Computed values

At the hybrid DFT (HSE06) level, the Zn–vacancy complex (Zn_Al–V_N) in wurtzite AlN shows a charge-state transition level (+2/+1) referenced to the VBM of 1.39 eV, a charge-state transition level (+2/+1) under the CBM of 4.21 eV, a charge-state transition level (+1/0) referenced to the VBM of 1.46 eV, a charge-state transition level (+1/0) under the CBM of 4.14 eV, a charge-state transition level (0/-1) referenced to the VBM of 4.88 eV and a charge-state transition level (0/-1) under the CBM of 0.72 eV.
According to r²SCAN+rVV10 with HSE06 band edges, F on the S site in WMoSe2S2 (No. 187) has a number of unpaired electrons in the +1 charge state of 0.00 and a number of unpaired electrons in the 0 charge state of 1.